Task: estimate the r2SCAN meta-GGA result for Si31C33 (space group #156).
Answer: optical dielectric constant calculated with r2SCAN 6.65

Task: estimate the r2SCAN meta-GGA result for InGaAl2Sb4 (space group #111).
Answer: optical dielectric constant calculated with r2SCAN 12.25

Task: estimate the r2SCAN meta-GGA result for RbCuSe4 (space group #19).
Answer: optical dielectric constant calculated with r2SCAN 7.86

Task: estimate the r2SCAN meta-GGA result for HgBe5I12 (space group #23).
Answer: optical dielectric constant calculated with r2SCAN 3.43

Q: What does r2SCAN meta-GGA give for LiAg2SbSeS3 (space group #7)?
A: The optical dielectric constant calculated with r2SCAN is 6.46.

Q: What does r2SCAN meta-GGA give for AcAlO3 (space group Pm-3m)?
A: The optical dielectric constant calculated with r2SCAN is 4.14.

Task: estimate the r2SCAN meta-GGA result for CaCN2 (space group #166).
Answer: optical dielectric constant calculated with r2SCAN 3.23

Task: estimate the r2SCAN meta-GGA result for Mg5Sn3(CN2)2N6 (space group R-3m).
Answer: optical dielectric constant calculated with r2SCAN 5.02

Task: estimate the r2SCAN meta-GGA result for K2MoO2F4 (space group #8).
Answer: optical dielectric constant calculated with r2SCAN 2.49

Task: estimate the r2SCAN meta-GGA result for Al2PN (space group #122).
Answer: optical dielectric constant calculated with r2SCAN 6.72

Q: What does r2SCAN meta-GGA give for Be2PN3 (space group #36)?
A: The optical dielectric constant calculated with r2SCAN is 4.35.

Task: estimate the r2SCAN meta-GGA result for BeAl2O4 (space group #62).
Answer: optical dielectric constant calculated with r2SCAN 2.99